Calculated properties

Crystal & Space group & Method & Result \\
\hline
La$_{3}$Ir$_{2}$In$_{3}$ & C2/m, no. 12 & r2SCAN & ρλ along the worst axis 32.0 ×10⁻¹⁶ Ω m² \\
CrCo4Ga3 & P4/mmm & r2SCAN & mean atomic volume 12 Å³/atom \\